Computed values

r2SCAN ΔSCF on r2SCAN+rVV10 geometries predicts that a surface Ni atom (bonded to 4 Si, and to C of the adsorbate; 0.3 Å above the adsorbate-free surface's top heavy atom) beside intact adsorbed CO on clean (010) face of orthorhombic NiSi (Pnma, shortest axis b) (coverage 0.89 per nm²) (remark: its lab check passed, but had no case like this; the thin slab distorts; the surface is metastable, as it has a lower form) has a core-level Ni 2p3/2 binding-energy shift (relative to the substrate's own line) of -0.05 eV, an initial-state part of the Ni 2p3/2 shift (relative to the substrate's own line) of -0.04 eV and a final-state (screening) part of the Ni 2p3/2 shift (relative to the substrate's own line) of -0.01 eV.